Calculated properties

With DFT-r2SCAN, we obtain for a CuSe₂ contact to GaN (0001̄) an interfacial energy σ of 1.11 J/m². With DFT-r2SCAN, we obtain for a TaV₂ contact to ZnO (0001̄) an interfacial energy σ of -1.87 J/m². With DFT-r2SCAN, we obtain for a NbC contact to Ge (110) an interfacial energy σ of 0.96 J/m². With DFT-r2SCAN, we obtain for PdCu3 on In2AsP(110) an interfacial energy σ of 0.58 J/m². Calculations on an YAg contact to 6H-SiC (0001̄) with DFT-r2SCAN yield an interfacial energy σ of 1.55 J/m². With DFT-r2SCAN, we obtain for Re on AlGaN2(000-1) an interfacial energy σ of 2.05 J/m². Calculations on a LaH₂ contact to 6H-SiC (0001) with DFT-r2SCAN yield an interfacial energy σ of 1.39 J/m². With DFT-r2SCAN, we obtain for an ErSi contact to Si (001), with segregated Be an interfacial energy σ of 1.12 J/m².